Computed values

* Sr2LaTaO6 in R-3, #148: MACE-MPA-0 (machine-learned potential) lowest zone-centre optic mode frequency (negative when imaginary) 72.59 cm⁻¹
* AuAgIn in F-43m, #216: BEEF-vdW lowest zone-centre optic mode frequency (negative when imaginary) 90.23 cm⁻¹
* Sr2NbO4 in I4/mmm, #139, constrained to the Ba2NbO4 lattice: MACE-MPA-0 (machine-learned potential) lowest zone-centre optic mode frequency (negative when imaginary) -57.06 cm⁻¹
* Cs2Sn2Cl5I in Amm2, #38, -2% isotropic strain within the (001) plane: DFT (r2SCAN) lowest zone-centre optic mode frequency (negative when imaginary) 13.19 cm⁻¹
* skippenite (Bi2Se2Te), +1.5% isotropic strain within the (0001) plane: HSE06+D3(BJ) lowest zone-centre optic mode frequency (negative when imaginary) 45.83 cm⁻¹
* SrNiSi in P4/nmm, #129, -0.5% isotropic strain within the (001) plane: hybrid DFT (HSE06) lowest zone-centre optic mode frequency (negative when imaginary) 78.76 cm⁻¹
* Sn5GeSi3C in Cm, at 1 GPa: PET-MAD-S 1.6 (machine-learned potential) lowest zone-centre optic mode frequency (negative when imaginary) 51.09 cm⁻¹
* Zr2S in P6_3/mmc, #194: GFN1-xTB (tight binding) lowest zone-centre optic mode frequency (negative when imaginary) 40.54 cm⁻¹
* MgNb2O6 (magnesium niobate) in C2/m, #12: DFT (r2SCAN) lowest zone-centre optic mode frequency (negative when imaginary) -90.87 cm⁻¹, average ε∞ 4.124, long-wavelength refractive index n∞ averaged over polarisation directions 2.031
* LaCuAlSi2 in I4mm, #107: DFT (PBEsol) lowest zone-centre optic mode frequency (negative when imaginary) 88.20 cm⁻¹, ρab (phonon-limited, 300 K) 13.38 micro-ohm cm, phonon resistivity ρph parallel to c at T = 300 K 40.25 micro-ohm cm, electron-phonon coupling constant λ 0.361, electronic mean free path ℓ at 300 K 10.90 nm
* Sc2Cu2GeSn in P3m1, #156: DFT (PBEsol) lowest zone-centre optic mode frequency (negative when imaginary) 111.1 cm⁻¹
* Y2ScRh3Ni3In3 in Imm2, #44, -0.5% isotropic strain within the (010) plane: DFT (PBEsol) lowest zone-centre optic mode frequency (negative when imaginary) 57.21 cm⁻¹
* InGa5P5Sb in P3m1, #156, +2.4% isotropic strain within the (0001) plane: GFN1-xTB (tight binding) lowest zone-centre optic mode frequency (negative when imaginary) 29.51 cm⁻¹
* YFI2 in P63/mmc, -3% biaxial strain in the (11-20) plane: vdW-DF lowest zone-centre optic mode frequency (negative when imaginary) 23.64 cm⁻¹
* L21 Co2FeSi, -1.2% uniaxial deformation along [001]: HSEsol lowest zone-centre optic mode frequency (negative when imaginary) 266.0 cm⁻¹
* IrPt2 in P-3m1, #164: hybrid DFT (HSE06) lowest zone-centre optic mode frequency (negative when imaginary) 78.87 cm⁻¹
* IrCu2Al in F-43m, #216: DFT (PBEsol) lowest zone-centre optic mode frequency (negative when imaginary) 146.1 cm⁻¹
* Ga2AlBP4 in Amm2: DFT (r2SCAN) lowest zone-centre optic mode frequency (negative when imaginary) 90.09 cm⁻¹
* hexagonal molybdenum phosphide, shear strain of +3.6% between the [11-20] and [0001] directions: DFT (r2SCAN) lowest zone-centre optic mode frequency (negative when imaginary) 371.0 cm⁻¹
* TlCdBiCl6 in P312, #149: DFT (r2SCAN) lowest zone-centre optic mode frequency (negative when imaginary) 25.28 cm⁻¹, average ε∞ 3.401, long-wavelength refractive index n∞ averaged over polarisation directions 1.844, refractive index difference ne − no -0.079
* Y2Cu3Zn in R-3m, #166: MACE-MPA-0 (machine-learned potential) lowest zone-centre optic mode frequency (negative when imaginary) 82.69 cm⁻¹
* Ga3B4P7 in I-4m2, #119, (100)-plane biaxial strain: -3%, cell clamped out of plane: DFT (PBEsol) lowest zone-centre optic mode frequency (negative when imaginary) 78.34 cm⁻¹
* CuSnF6 in P-1, #2, -1.5% uniaxial deformation along [010]: DFT (r2SCAN) lowest zone-centre optic mode frequency (negative when imaginary) 113.4 cm⁻¹
* A15 Ta3Au in Pm-3n: MACE-MPA-0 (machine-learned potential) lowest zone-centre optic mode frequency (negative when imaginary) 52.94 cm⁻¹